{"formula": "LiYCu4", "sg": "F-43m", "xc": "PBEsol", "formation energy per atom [eV per atom]": -0.18}
{"formula": "CuCo2Sn2", "sg": "Pmma", "xc": "PET-OMat-S (machine-learned potential)", "formation energy per atom [eV per atom]": -0.07}